DFT results

Q: What does LAK on r2SCAN geometries give for an O atom (bonded to 4 Zn; 3.57 Å from the defect) at an O vacancy holding one H (charge -1; as H on metal; the missing O was bonded to 1 In, 1 Ga and 2 Zn; nearest metals In at 1.7 Å, In at 2.1 Å, Zn at 2.2 Å, Ga at 2.7 Å and Zn at 3.2 Å) in amorphous 1:1:2 indium-gallium-zinc oxide (remark: such values missed their lab check; a learned potential made the glass; metals trap two of the electrons, and in HSE06 such forms are almost never as stable as charge +1; includes a lasting rearrangement of the glass)?
A: The quadrupole coupling C_Q of ¹⁷O is 5.17 MHz.